Calculated properties

formula  symmetry  functional  result
cubic Lu3CdN  Pm-3m  r2SCAN  mass density 10.62 g/cm^3; E_coh 4.77 eV per atom; density of states at the Fermi level 0.14 per eV per atom
monoclinic HgBeO2  P21  r2SCAN+rVV10  mass density 8.52 g/cm^3; energy relative to competing phases 76 meV per atom; E_coh 4.24 eV per atom
triclinic CrV3O7  P-1  r2SCAN+U  mass density 4.76 g/cm^3; energy relative to competing phases 2 meV per atom
monoclinic Ru2InSb5  P21  r2SCAN+rVV10  mass density 7.91 g/cm^3; energy relative to competing phases 50 meV per atom; E_coh 3.97 eV per atom; density of states at the Fermi level 0.08 per eV per atom
monoclinic Cu2C  P21/m  r2SCAN  mass density 6.54 g/cm^3; energy relative to competing phases 527 meV per atom; E_coh 4.61 eV per atom; density of states at the Fermi level 0.33 per eV per atom
Ge5Te3  P21/m  r2SCAN+rVV10  mass density 5.35 g/cm^3; energy relative to competing phases 55 meV per atom; E_coh 3.47 eV per atom
monoclinic W26S53  Cm  r2SCAN+D4  mass density 7.11 g/cm^3; energy relative to competing phases 28 meV per atom
monoclinic Pr2Cd6O8(O2)  C2/m  r2SCAN  mass density 6.73 g/cm^3; energy relative to competing phases 43 meV per atom